DFT results

* an O vacancy with added N near the interface of amorphous SiO2 on amorphous InGaZnO4, 1.3 Å into the amorphous InGaZnO4 from interface 1: DFT-HSE06 (remark: one site in one model; a lower structure may be missing; the passivant doesn't stay bonded at the defect; includes a wider rearrangement of the stack; an unsure charge correction; not checked against measurements) dissociation energy for release of a free N atom, E_F = E_VBM of a-InGaZnO₄ 4.97 eV, N binding energy with E_F at midgap of a-InGaZnO₄ (free-atom reference, positive = bound) 2.35 eV
* N-decorated O vacancy near the interface of amorphous Al₂O₃ on amorphous InGaZnO₄, in the amorphous Al₂O₃, 0.4 Å away from interface 2: DFT-r2SCAN (remark: one site in one model; not checked against measurements) nitrogen binding energy (positive when bound, relative to the free atom) for a charge-conserving reaction at q = 0 4.84 eV